Calculated properties

Compound & Symmetry & Theory & Remark & ΔH_mix relative to Ti2Au3 (I4/mmm) and Ti2Ag3 (I4/mmm) [meV atom⁻¹] \\
\hline
intermetallic Ti4Ag5Au & Amm2, no. 38 & MACE-MPA-0 (machine-learned potential) & doubtful: the cell and its end members may not have kept one structure & -7.141 \\